Simulation summary

amorphous InGaZnO4 with a low mass density of 5.24 g cm⁻³, O atom (bonded to 2 In and 1 Ga at 1.82 to 2.23 Å), defect-free, melt-quenched sample 3 by DFT (r2SCAN) (remark: such values missed their lab check; a learned potential made the glass; the sign means little, as η is near 1) → ¹⁷O C_Q 4.59 MHz, asymmetry parameter η of the electric field gradient tensor 0.93